crystal  system  method  remark  total segregation energy divided by the number of solute atoms (from the most stable site in bulk CuAl2, negative if bound) [eV]
C at the asymmetric 31° grain boundary (-5 -3 4)/(-3 2 1) in θ-CuAl2  lowest-energy configuration from the search, coverage 5.44 nm⁻²  RPBE  not checked against measurements; the solute changed the boundary's structure; a lower structure may exist  -0.56